Simulation summary

ordered HgS0.25Te0.5Se0.25 in No. 25 | MACE-MPA-0 (machine-learned potential) | formation energy -0.17 eV per atom